First-principles data

rev-vdW-DF2 run on reaction Al(CH3)* → Al* + CH3* on Al/Cu-terminated η2-CuAl(001) (axes b < c < a) finished: breaking Al-C bond distance at the TS = 3.16 Å, modulus of the imaginary harmonic frequency of the transition structure on a rigid slab = 10 cm^-1, ΔZPE‡ (forward) = -0.01 eV
rev-vdW-DF2 run on splitting of AlH(CH3)* into AlH* and CH3* on the Ni2Al3(10-11) surface with aluminum as the outermost layer finished: breaking Al-C bond distance at the TS = 2.46 Å, modulus of the imaginary harmonic frequency of the transition structure on a rigid slab = 26 cm^-1, net adsorbate charge at the transition state from Bader analysis = -0.61 e, ΔZPE‡ (forward) = -0.03 eV